Calculated properties

Task: estimate the rev-vdW-DF2 result for interstitial W inside the layer in free-standing monolayer 2H-WTe2 (remark: not checked against measurements).
Answer: binding energy of the free neutral atom to the sheet (positive if bound) 6.28 eV

Task: estimate the HSE06 hybrid DFT result for intralayer interstitial H in free-standing monolayer WSe2 (2H phase) (remark: not checked against measurements).
Answer: binding energy of the free neutral atom to the sheet (positive if bound) 0.82 eV

Task: estimate the rev-vdW-DF2 result for Co_i (intralayer) in free-standing monolayer 1T-PtSe2 (remark: depends on the cell's size; not checked against measurements).
Answer: binding energy of the free neutral atom to the sheet (positive if bound) 2.97 eV

Task: estimate the r²SCAN+rVV10 result for an adatom of Na on free-standing monolayer InSe (remark: depends on the cell's size; not checked against measurements).
Answer: binding energy of the free neutral atom to the sheet (positive if bound) 1.52 eV

Task: estimate the HSE06 hybrid DFT result for intralayer interstitial Li in free-standing monolayer MoTe2 (2H phase) (remark: the same atoms are lower as another defect; not checked against measurements).
Answer: binding energy of the free neutral atom to the sheet (positive if bound) 0.56 eV

Task: estimate the HSE06 hybrid DFT result for indium adatom on free-standing monolayer hexagonal BN (remark: lacks dispersion, which matters here; not checked against measurements).
Answer: binding energy of the free neutral atom to the sheet (positive if bound) 0.07 eV

Task: estimate the HSE06 hybrid DFT result for an intralayer Ga interstitial in free-standing monolayer GaS (remark: the same atoms are lower as another defect; not checked against measurements).
Answer: binding energy of the free neutral atom to the sheet (positive if bound) -0.88 eV

Q: What does HSE06 hybrid DFT give for Ni_i (intralayer) in free-standing monolayer 1T-SnS2 (remark: the same atoms are lower as another defect; not checked against measurements)?
A: The binding energy of the free neutral atom to the sheet (positive if bound) is 2.19 eV.

Q: What does HSE06 hybrid DFT give for an adatom of F on free-standing monolayer 1T-ZrS2 (remark: depends on the cell's size; not checked against measurements)?
A: The binding energy of the free neutral atom to the sheet (positive if bound) is 2.02 eV.

Task: estimate the rev-vdW-DF2 result for phosphorus ad-atom on a single freestanding sheet of 2H-phase WS2 (remark: the same atoms are lower as another defect; not checked against measurements).
Answer: binding energy of the free neutral atom to the sheet (positive if bound) 0.73 eV

Task: estimate the rev-vdW-DF2 result for platinum ad-atom on a single freestanding sheet of 2H-phase MoS2 (remark: not checked against measurements).
Answer: binding energy of the free neutral atom to the sheet (positive if bound) 3.09 eV

Task: estimate the rev-vdW-DF2 result for the oxygen adatom defect on an unsupported buckled honeycomb arsenic monolayer (remark: depends on the cell's size; not checked against measurements).
Answer: binding energy of the free neutral atom to the sheet (positive if bound) 4.38 eV

Task: estimate the HSE06 hybrid DFT result for the Al adatom defect in free-standing monolayer phosphorene (remark: not checked against measurements).
Answer: binding energy of the free neutral atom to the sheet (positive if bound) 1.76 eV

Task: estimate the HSE06 hybrid DFT result for a single Se atom adsorbed on free-standing puckered SnSe monolayer (remark: not checked against measurements).
Answer: binding energy of the free neutral atom to the sheet (positive if bound) 1.99 eV

Task: estimate the HSE06 hybrid DFT result for an adatom of H on free-standing monolayer GaSe (remark: the same atoms are lower as another defect; not checked against measurements).
Answer: binding energy of the free neutral atom to the sheet (positive if bound) 0.28 eV

Task: estimate the rev-vdW-DF2 result for the Se adatom on the S side of free-standing monolayer Janus 2H-MoSSe (remark: not checked against measurements).
Answer: binding energy of the free neutral atom to the sheet (positive if bound) 1.65 eV